Simulation summary

Si in Fd-3m, Nb on Si's site at the 30° Shockley partial, Burgers vector 1/6⟨112⟩, line along ⟨110⟩, glide plane (111), core structure: glide set, with its core atoms paired along the line, one defect per 15.4 Å of line by dielectric-dependent r2SCAN hybrid on r2SCAN geometries (remark: the same calculation in r2SCAN missed its lab check) => binding energy to the dislocation (positive if they attract, charge 0) 1.23 eV
indium phosphide InP in F-43m, Ge substituting for In at an undissociated screw dislocation, Burgers vector 1/2⟨110⟩, line along ⟨110⟩, core structure: glide set, reconstructed with a double period, one defect per 16.7 Å of line by r2SCAN (remark: this method missed its lab check in Si) => binding energy to the dislocation (positive if they attract, Fermi level 0.25 eV above the valence band) 0.31 eV, binding energy to the dislocation (positive if they attract, Fermi level 0.93 eV above the valence band) 0.43 eV
SiC in F-43m, Nb substituting for Si at the C core of the Lomer edge dislocation, Burgers vector 1/2⟨110⟩, line along ⟨110⟩, glide plane (001), core structure: 5/7 ring, one defect per 12.3 Å of line by HSE06 on r2SCAN geometries (remark: the same calculation in r2SCAN missed its lab check in Si; the crystal between the cell's cores is strongly sheared) => binding energy to the dislocation (positive if they attract, charge +1) 1.33 eV
Nb in Im-3m, Au on Nb's site at the 1/2⟨111⟩ edge dislocation, Burgers vector 1/2⟨111⟩, line along ⟨112⟩, glide plane (110), one defect per 8.0 Å of line by RPBE on PBEsol geometries (remark: the same calculation in r2SCAN missed its lab check in other metals; only the best place tried, as it's hardly bound or is repelled) => binding energy to the dislocation (positive if they attract) 0.01 eV